Computed values

Al1 As24 Co7 K1 (R3) by r²SCAN → bulk modulus B 111 GPa
VO2(M1) (P21/c) by r2SCAN+U → ρ_calc 4.64 g/cm³, signed distance to the hull of all other phases (positive above) -9 meV atom⁻¹; vs lab value: density 4.68 g/cm³
HgRh2S4 (P2/m) by r²SCAN → E_f -0.45 eV per atom
Cs2PtI6 (Fm-3m), (111) surface by r²SCAN → ionisation energy 5.67 eV
Ni8 Pt7 Ru1 (P4/mmm) by r²SCAN → volume per atom 13.1 Å^3/atom
Ga8 Pd3 Tb3 (Cmcm) by r²SCAN → E_f -0.76 eV per atom
TlPa3O8 (P63/mmc) by HSE06 → theoretical direct band gap 2.88 eV
PdZr8P4Se8 (R3m) by r²SCAN → net magnetization 0.00 μB per atom
Mg6B14O25(PO4)Cl (F23) by a learned potential, on slabs that it relaxed and DFT didn't → average surface energy of the equilibrium crystal shape from slabs relaxed with a machine-learned potential rather than DFT 1.12 J m-2, relative area of the predominant {hkl} family on the equilibrium crystal shape (ECS), from MLIP-optimized slabs without DFT reoptimization 100 %, equilibrium crystal shape (ECS) flatness (slabs relaxed by ML potential, not DFT) 1, elongation of the equilibrium crystal shape from slabs relaxed with a machine-learned potential rather than DFT 1, sphericity Ψ of the Wulff construction from slabs optimized with a machine-learned interatomic potential and not with DFT 0.90
B2 NiGa (Pm-3m), (211) surface, no spin by r²SCAN → work function 4.74 eV
As2 Hg1 O6 (P-31m) by r2SCAN+rVV10 → net magnetization 0.00 μB per atom
Ag1 O3 Ta1 (R-3c), (10-11) slab by r2SCAN+rVV10 (remark: may be polar) → surface energy 1.72 J m-2
Ni5AlGe3 (P63/mcm), (10-10) surface, no spin by r²SCAN → work function 4.78 eV
Cs3RbPtTe (Pmn21) by r2SCAN+rVV10 → E_f -0.66 eV per atom
Ag15 B16 Cu1 O32 (P1) by r2SCANh → theoretical band gap in the presence of spin-orbit coupling 2.39 eV, ρ_calc 4.32 g/cm³, signed distance to the hull of all other phases (positive above) 79 meV atom⁻¹
Ag1 Au1 Ga1 In1 O4 (P2_1/m) by DD-r2SCANH with spin-orbit coupling → theoretical band-gap energy 1.70 eV
B25C6N25 (Imm2) by r²SCAN → ρ_calc 2.22 g/cm³, signed distance to the hull of all other phases (positive above) 37 meV atom⁻¹, cohesive energy of the solid 6.89 eV per atom
I1 Mg2 P1 (Pna2_1) by HSE06 → theoretical band-gap energy 3.02 eV
Al2 Be1 Ge1 N4 (I-42m) by evGW0 → theoretical band-gap energy 5.36 eV
Hf1 Mg1 Sc2 Te6 (P-31m) by G0W0 from r2SCAN (with r2SCAN's spin-orbit coupling added) → theoretical lowest direct G₀W₀ quasiparticle gap including SOC 1.87 eV, theoretical G0W0+SOC direct–fundamental gap difference 0.73 eV
β-LiGaO2, neutral oxygen vacancy, O-rich by r²SCAN → defect formation enthalpy ΔHf 4.59 eV
Nb3 Sb2 Te5 (I-43m), neutral antimony vacancy by r2SCAN+rVV10 → vacancy-induced change in total magnetic moment 0.74 μB
La1 N5 Zr3 (C2/m) by r²SCAN → volume per atom 13.6 Å^3/atom
Al2 Ba1 Cl2 Ge2 Mg3 O10 (C2), carriers: electrons by HSE06 with spin-orbit coupling where it matters, at 300 K → n-type DOS effective mass md* at the HSE06 level 0.39 mₑ